Calculated properties

When [VO(C6H7O7)(OH)(H2O)]⁺ dissolved in water (distorted octahedral, singlet, ligand bound by 1 alcohol O and 2 carboxyl O, protonated at carboxyl O ×3; ligand, in any protonation state: citrate) is calculated with B3LYP-D4/C-PCM with no outer waters, the bond length from V to the ligand's alcohol O is 1.802 Å, the smallest bond length r(V–O) to a ligand carboxyl group is 2.098 angstrom, the longest V–O(carboxyl) bond length is 2.375 angstrom, the V–O bond length for the oxo ligand is 1.569 angstrom, the r(V-OH) is 1.779 angstrom and the V–O distance to the aqua ligand is 2.057 angstrom.